amorphous In-Ga-Zn oxide (In:Ga:Zn = 5:1:6), O atom (of a hydroxyl; neighbours Zn at 2.04 Å (which has 5 O), Zn at 2.09 Å (4 O), In at 2.22 Å (6 O); H at 1.011 Å; 1.01 Å from the defect) at an O vacancy holding two H (charge +2; as one H on metal and a hydroxyl; the missing O was bonded to 2 In and 1 Ga; nearest metals Ga at 1.7 Å, In at 2.1 Å, Zn at 3.2 Å, In at 3.3 Å and Zn at 3.4 Å)
functional: r²SCAN
remark: not checked against measurements; a learned potential made the glass; without the cell's charged background, about 0.2 eV higher per unit of positive charge; with the core hole its sign may differ
initial-state O 1s binding-energy shift (relative to its element's mean in the defect-free film): 0.86 eV
initial-state O 1s binding-energy shift (relative to the same atom without the defect): 0.80 eV

WO₃ (P2₁/c, No. 14), Ru_W
functional: r²SCAN
remark: the spin is unsure
local moment on the Ru atom (charge 0, in its PAW sphere): 1.12 μB
local moment on the Ru atom (charge -1, in its PAW sphere): 1.73 μB
local moment on the Ru atom (charge -2, in its PAW sphere): 1.27 μB

elementary step TiCl₂* → TiCl* + Cl* over the silicon-terminated (021) facet of C49-phase TiSi₂ (axis convention a < c < b)
functional: harmonic transition-state theory on r2SCAN+rVV10//rev-vdW-DF2
remark: the same calculation in rev-vdW-DF2 missed its lab check on barriers
log10 of the forward rate constant in s⁻¹ (200 °C): 11.2
log10 of the forward rate constant in s⁻¹ (300 °C): 11.5
log10 of the forward rate constant in s⁻¹ (400 °C): 11.7
log10 of the backward rate constant in s⁻¹ (300 °C, per site at unit coverages): 8.1

BCl3 adsorbed on Rh(211)
functional: rev-vdW-DF2
remark: this method missed its lab check
adsorption energy (negative if bound): -1.79 eV
formation energy (against HCl(g), BH3(g) and H2(g)): -4.20 eV

polar orthorhombic (Pca21) ZrO₂ with Ti on 6.25% of the cation sites, (001) film at -3% biaxial strain, one quasi-random Zr30Ti2O64 cell, uniform polarization reversal with oxygen crossing the cation planes, through Pbcm
functional: r²SCAN
remark: the same calculation in r2SCAN+rVV10 missed its lab check; real films switch at far lower fields
intrinsic coercive field from the path's steepest slope (forward): 13.4 MV/cm
intrinsic coercive field from the path's steepest slope (backward): 13.2 MV/cm

single Rh atom on free-standing ML 1T-ZrS₂ with a top-bottom S vacancy pair at the shortest possible separation, where it lands, in a periodic sheet of 46 atoms
functional: r2SCAN+rVV10
remark: the spin state depends on the k-mesh
highest filled level relative to the vacuum (on the atom's side): -5.19 eV
lowest empty level relative to the vacuum (on the atom's side): -5.03 eV

bare (111) face of copper, reaction toluidine → C7H8N* + H* (by N-H scission; toluidine = p-toluidine), 0.88 nm² cell
functional: rev-vdW-DF2//r2SCAN+rVV10
remark: r2SCAN+rVV10 missed its lab check on barriers
activation barrier (from the adsorbed state): 1.50 eV
transition-state energy (relative to the separated reactants): 0.51 eV

Pt(111)/wz-Al₀.₆₇Sc₀.₃₃N(0001)/Pt(111) heterostructure under short-circuit conditions, 8 cation planes thick, ordered alloy with zigzag chains of the rarer cation, fcc Pt strained to fit the film, abrupt single-domain model, with 1/3 N added for each outermost cation at its top interface, polarized away from the top interface, planes counted from the interface that the polarization points away from
functional: r2SCAN+rVV10
remark: not checked against measurements
density of states at the Fermi level in cation plane 1: 0.013 per eV per cation
density of states at the Fermi level in cation plane 2: 0.0040 per eV per cation
density of states at the Fermi level in cation plane 3: 0.00036 per eV per cation
density of states at the Fermi level in cation plane 4: 0.00012 per eV per cation
density of states at the Fermi level in cation plane 5: 0.00038 per eV per cation
density of states at the Fermi level in cation plane 6: 0.00082 per eV per cation

an isolated pair of neutral Rb and Pd atoms, lowest electronic state found, relative to the separate atoms
functional: scalar-relativistic PBE0
remark: not checked against measurements
interaction energy (0.3 Å apart): 10234.2 eV
interaction energy (0.35 Å apart): 6929.4 eV
interaction energy (0.4 Å apart): 4925.9 eV
interaction energy (0.45 Å apart): 3467.3 eV
interaction energy (0.5 Å apart): 2489.8 eV
interaction energy (0.6 Å apart): 1395.7 eV

the gas-phase reaction ZnH(SiH3) → Zn(SiH3) + H
functional: r2SCAN-D4//PBE0-D3(BJ)
bond dissociation enthalpy at 298 K: 312.0 kJ/mol

polar orthorhombic (Pca21) HfO2 with Gd on 6.25% of the cation sites and compensating vacancies on 1.56% of the O sites, (111) film at +3% biaxial strain, one quasi-random Hf30Gd2O63 cell, single domain, axis 1 the long one and 3 along the polarization as counted from fluorite
functional: r²SCAN
remark: not checked against measurements
elastic constant C44: 75 GPa
elastic constant C55: -4 GPa
elastic constant C66: 75 GPa

Si-N bond breaking by HF₂⁻ (aqueous, SiO_xN_y cluster model Si(OSiH₃)₂(OH)-NHSiH₃), 3 further explicit waters, etchant at 1 mol/L, associative path
functional: PBE0-D3(BJ)/SMD//B3LYP-D4
remark: this method missed its lab check
Gibbs energy of the reactant complex relative to the separated reactants (25 °C): 15.0 kJ/mol
Gibbs energy of the first transition state relative to the separated reactants (Si-F forms, 25 °C): 64.3 kJ/mol
Gibbs energy of the intermediate relative to the separated reactants (adduct, 25 °C): 15.5 kJ/mol
Gibbs energy of the second transition state relative to the separated reactants (Si-N breaks, 25 °C): 19.9 kJ/mol
Gibbs energy of the product complex relative to the separated reactants (25 °C): -10.6 kJ/mol